{"compound": "O2Zr3", "space_group": "No. 167", "method": "MACE-MPA-0 (machine-learned potential)", "atomic volume [Å3/atom]": 14.9}